{"compound": "La6As3P2Se", "space_group": "C2/m, no. 12", "method": "r2SCAN+rVV10", "ρ × λ (worst axis) [×10⁻¹⁶ Ω m²]": 47.2}
{"compound": "Sn3Ti5B", "space_group": "P63/mcm, no. 193", "method": "DFT (r2SCAN)", "hyperbolic bandwidth [eV]": 0.00, "absorptive part ε2 of the interband dielectric function averaged from 800 to 2500 nm": 27}